Calculated properties

[DFT-LDA] RbKOsO₂F₄ (space group Cm) (remark: doubtful: it includes the strain energy of another functional's geometry): ΔE_mix vs. C2/m K₂OsO₂F₄ and C2/m Rb₂OsO₂F₄ = 4.215 meV per atom